Computed values

compound, system, method, mean bond length from Sn to F [Å], mean bond length from Sn to hydroxide [Å], number of hydrogen bonds donated to the outer waters, number of hydrogen bonds accepted from the outer waters
aqueous [SnF2(OH)2]²⁻, "seesaw, singlet", B3LYP-D4/C-PCM with 12 explicit outer waters, 2.364, 2.127, 2, 7
[SnF(OH)2]⁻ in aqueous solution, "trigonal pyramidal, singlet", B3LYP-D4/C-PCM with 12 explicit outer waters, 2.162, 2.119, 2, 6
[SnF2(OH)]⁻ in aqueous solution, "trigonal pyramidal, singlet", B3LYP-D4/C-PCM with 12 explicit outer waters, 2.115, 2.102, 1, 5